Computed values

Formula	Space group	Method	Result
LaFePt₄	No. 65	r²SCAN	enthalpy of formation -0.8 eV/atom
LuPdGe₂	No. 71	r²SCAN	net spin moment 0.0 μ_B/atom